Calculated properties

## AB-type thermal ALD of Cu on Cu(111) (A = [CuCl]3, B = H$_{2}$O), doses: 10 Pa for 2 s then 100 Pa for 10 s, with 5 s purges
a mean-field microkinetic model on RPBE//rev-vdW-DF2 (worse than guessing on published processes) results
remark: this model missed its lab check; growth may be false or begin too cold, as the functionals may put it too far downhill; saturation is unsure, as dense layers rebuild the surface; no growth of Cu; not yet steady
net Cu growth per cycle (300 °C): 0.00 atoms/nm²

## rutile SnO$_{2}$, substitutional aluminum on the tin site, neutral, 1 unpaired electron
HSE06 hybrid DFT results
distance from Al to O (the nearest O): 1.86 Å
stretching force constant between Al and O (the nearest O): 6.4 eV/Å²
distance from Al to O (the 2nd to 5th nearest O): 1.95 Å
stretching force constant between Al and O (the 2nd to 5th nearest O): 2.3 eV/Å²
distance from Al to O (the 6th nearest O): 2.09 Å
stretching force constant between Al and O (the 6th nearest O): -0.7 eV/Å²